Computed values

InxGa1−xAs (x = 0.6875)/InxAl1−xP (x = 0.8125) heterojunction, coherently strained to (001)-oriented InP by HSE06 + SOC → ΔE_c (second layer relative to the first layer) 0.659 eV, ΔE_v (first layer relative to the second layer) 0.539 eV, calculated E_g(first layer) 0.477 eV, calculated E_g(second layer) 1.68 eV
AlAs1−xPx (x = 0.5625)/AlP heterojunction, coherently strained to (001)-oriented AlP by HSE06 + SOC → ΔE_c (second layer relative to the first layer) -0.0343 eV, ΔE_v (first layer relative to the second layer) 0.365 eV, calculated E_g(first layer) 1.92 eV, calculated E_g(second layer) 2.25 eV
GaSb/HgxMg1−xSe (x = 0.3125) heterojunction, coherently strained to (110)-oriented GaSb by HSE06 + SOC (remark: this method failed a lab check: barrier for electrons) → ΔE_c (second layer relative to the first layer) -0.492 eV
In0.25Al0.6875Ga0.0625As0.4375P0.5625/AlAs heterojunction, coherently strained to (001)-oriented GaAs0.875Sb0.125 by HSE06 + SOC → ΔE_c (second layer relative to the first layer) 0.0388 eV, ΔE_v (first layer relative to the second layer) -0.0544 eV, calculated E_g(first layer) 1.94 eV, calculated E_g(second layer) 1.93 eV
InP/In0.5625Al0.4375As0.9375P0.0625 heterojunction, coherently strained to (001)-oriented InP by HSE06 + SOC → ΔE_c (second layer relative to the first layer) 0.158 eV, ΔE_v (first layer relative to the second layer) -0.201 eV, calculated E_g(first layer) 1.38 eV, calculated E_g(second layer) 1.34 eV
AlxGa1−xSb (x = 0.9375)/InAs1−xSbx (x = 0.125) heterojunction, coherently strained to (001)-oriented InAs0.875Sb0.125 by HSE06 + SOC → ΔE_c (second layer relative to the first layer) -1.42 eV, ΔE_v (first layer relative to the second layer) 0.0773 eV, calculated E_g(first layer) 1.47 eV, calculated E_g(second layer) 0.130 eV
Si/Si1−xGex (x = 0.15625) heterojunction, coherently strained to (001)-oriented Ge by HSE06 + SOC → ΔE_c (second layer relative to the first layer) 0.124 eV, ΔE_v (first layer relative to the second layer) -0.0824 eV, calculated E_g(first layer) 0.469 eV, calculated E_g(second layer) 0.510 eV
Al0.1875Ga0.8125N/In0.125Al0.5Ga0.375N on Al0.1875Ga0.8125N(10−10) by HSE06 + SOC → ΔE_c (second layer relative to the first layer) -0.0597 eV, calculated E_g(first layer) 3.62 eV, calculated E_g(second layer) 3.56 eV
AlAs/ZnS1−xTex (x = 0.25) heterojunction, coherently strained to (110)-oriented GaAs by HSE06 + SOC (remark: this method failed a lab check: barrier for electrons) → ΔE_c (second layer relative to the first layer) -0.197 eV
In0.1875Al0.125Ga0.6875As0.75P0.25/Al0.8125Ga0.1875As0.8125P0.1875 heterojunction, coherently strained to (001)-oriented GaAs by HSE06 + SOC → ΔE_c (second layer relative to the first layer) 0.0459 eV, ΔE_v (first layer relative to the second layer) 0.403 eV, calculated E_g(first layer) 1.50 eV, calculated E_g(second layer) 1.95 eV
GaAs/GaAs0.875P0.125 on GaAs(110) by HSE06 + SOC → ΔE_c (second layer relative to the first layer) 0.0469 eV, ΔE_v (first layer relative to the second layer) 0.0354 eV, calculated E_g(first layer) 1.30 eV, calculated E_g(second layer) 1.39 eV
AlAs1−xSbx (x = 0.9375)/InxAl1−xAs (x = 0.75) heterojunction, coherently strained to (001)-oriented GaSb by HSE06 + SOC → ΔE_c (second layer relative to the first layer) -1.09 eV, ΔE_v (first layer relative to the second layer) 0.221 eV, calculated E_g(first layer) 1.50 eV, calculated E_g(second layer) 0.631 eV
Ge1−xSnx (x = 0.0625)/GaAs1−xSbx (x = 0.125) heterojunction, coherently strained to (110)-oriented GaAs by HSE06 + SOC (remark: this method failed a lab check: barrier for electrons) → ΔE_c (second layer relative to the first layer) 0.0857 eV
Zn0.625Mg0.375S0.9375Te0.0625/AlxGa1−xAs (x = 0.1875) heterojunction, coherently strained to (110)-oriented GaAs by HSE06 + SOC (remark: this method failed a lab check: barrier for electrons) → ΔE_c (second layer relative to the first layer) 0.0560 eV
β-AlxIn1−xGaO3 (x = 0.5)/β-Al0.5In0.25Ga1.25O3 heterojunction, coherently strained to (001)-oriented β-In0.25Ga1.75O3 by a dielectric-dependent hybrid + SOC → ΔE_c (second layer relative to the first layer) 0.175 eV, calculated E_g(first layer) 4.72 eV, calculated E_g(second layer) 4.98 eV
GaAs/GaAs1−xPx (x = 0.6875) heterojunction, coherently strained to (001)-oriented GaAs by HSE06 + SOC → ΔE_c (second layer relative to the first layer) 0.176 eV, ΔE_v (first layer relative to the second layer) 0.176 eV, calculated E_g(first layer) 1.30 eV, calculated E_g(second layer) 1.66 eV